DFT (PBEsol) predicts that a freestanding sheet of PbSnI₂Br₂ has a conduction band minimum below the vacuum level of 4.16 eV.